Calculated properties

Within PET-OMAD-S (machine-learned potential), Hf2CSe (space group R3m, No. 160) is found to have a ΔH_f of -1.2 eV atom⁻¹. A two-dimensional crystal of ZrTiI4 (space group Cm, No. 8) (3 ML) was studied in r2SCAN+D3(BJ), where its mean NN distance equals 2.857 Å, its thickness t measured between outermost atomic centres equals 18.99 Å and its average spacing between neighboring layers equals 7.376 Å. Ca replacing Ag in chalcopyrite AgInSe2 (on 1 of 8 sublattice sites) was studied in HSE06, where its calculated largest gap near E_F equals 0.918 eV and its calculated HOMO-LUMO energy gap ΔE_HL equals 0.000 eV. Measurements on undoped AgInSe2 (chalcopyrite, I-42d) find a band gap of 1.24 eV (300 K). Mg4Pd3Au (space group R-3m, No. 166) was studied in HSE06, where its electronic DOS in a window of about ±0.2 eV centered on the Fermi energy equals 0.284 states/eV per atom. S replacing N (site 4 of 4) in Ti5VN3 (space group Cmmm, No. 65) (on 1 of 12 sublattice sites) was studied in r2SCAN, where its lattice parameter a equals 7.048 Å, its b-axis lattice constant equals 20.73 Å, its lattice constant c equals 3.037 Å, its mean dopant–neighbour distance over the 6 closest atoms equals 2.249 Å and its per-atom volume change ΔV/V_0 equals 3.114 %. a (010)-oriented MgNiSi surface (space group Pnma, No. 62) (11.9 Å thick) was studied in MS-B86bl, where its work function equals 4.3 eV. Within HSE06, a (11-20)-oriented ZrAuIn surface (space group P63mc, No. 186) (4.6 Å thick) (remark: doubtful: it includes the strain energy of another functional's geometry) is found to have a surface energy γ of 1.3 J m-2. Within HISS, the (001) surface of YCo2In (space group Pmma) (7.1 Å film) is found to have a calculated band gap of 0.0 eV. Rb2TeO2F4 (space group C2/m, No. 12) was studied in SevenNet-l3i5 (machine-learned potential) (remark: without LO-TO splitting), where its highest phonon wavenumber at q = 0 (without LO–TO splitting) equals 793 1/cm. Within r2SCAN, a (001)-oriented IrGeSe surface (space group P21, No. 4) (14.2 Å thick) is found to have a mean NN distance of 2.416 Å, a film thickness measured between the outermost atomic centers of 12.88 Å and a shortest interatomic distance d_min of 2.318 Å. Within HSE06, MgHgZn2S4 (space group R3m, No. 160) is found to have a lattice parameter a of 3.959 Å, a lattice constant c of 39.01 Å, a mass density of 4.552 g/cc, a mean NN distance of 2.395 Å and a shortest interatomic distance d_min of 2.346 Å. A neutral H interstitial defect in HgCr2O4 (space group I41/amd, No. 141) (28-site supercell) was studied in PBEsol, where its calculated HOMO-LUMO energy gap ΔE_HL equals 0.000 eV. Within r2SCAN, As substituting for O (3-fold site) in Ca4Al6O13 (space group I-43m) (1 in 26) is found to have a net spin magnetisation per cell of 1 μ_B and a maximum atom-resolved spin moment of 0.409 μ_B. Within HSE06+D3, a sheet of RhPCl2 (space group P3m1) (2 layers) is found to have a calculated band gap of 2.4 eV. Within PET-OMAD-S (machine-learned potential), the (11-20) surface of Pd2AgCuIn (space group R3m) (7.2 Å film) is found to have a surface energy γ of 1.1 J m-2. NiTi (space group Pnma, No. 62) was studied in LDA, where its calculated band gap equals 0.0 eV. When NiTi (phase not stated) is measured, the band gap is 0 eV (metallic, no gap). Within PBEsol, TiCrIrZn (space group F-43m, No. 216) is found to have a θ_D from elastic constants of 406.5 K. W substituting for V (site 2 of 2) in V4InC2Sb (space group P-6m2) (1 in 16) was studied in r2SCAN, where its electronic DOS in a window of about ±0.4 eV centered on the Fermi energy equals 0.742 states/eV per atom. Within HSE06, a (100) film of BeZn2Te3 (about 8 Å thick ({110} on the underlying cubic axes)) is found to have an ionization potential of 5.7 eV. Within PBEsol, TaNbN2 (space group Imm2, No. 44) is found to have a calculated largest gap near E_F of 0.393 eV and a calculated HOMO-LUMO energy gap ΔE_HL of 0.393 eV. Pb substituting for Li (3-fold site) in Li2TiTeO6 (space group R3) (1 in 8) was studied in SevenNet-l3i5+D3(BJ) (machine-learned potential), where its substitution energy E_sub equals 3.8 eV. Cu2ZnGa2Se2S3 (space group Cm, No. 8) was studied in r2SCAN, where its photon energy at which the absorption coefficient reaches 10 μm⁻¹ equals 2.358 eV, its optical reflectance for 589 nm light equals 26.08 %, its refractive index n (λ = 589 nm) equals 3.044, its absorption index k at 589 nm equals 0.345, its refractive index n (λ = 193 nm) equals 2.567 and its absorption index k at 193 nm equals 1.979. a (010)-oriented NbRu4CuAl4 surface (space group Amm2, No. 38) (6.3 Å thick) was studied in r2SCAN, where its surface energy γ equals 2.3 J m-2. Within HISS, Zn substituting for Sn in HfPd9Sn2 (space group P4/mmm) (1 in 4) is found to have an electronic DOS in a window of about ±0.4 eV centered on the Fermi energy of 0.189 states/eV per atom.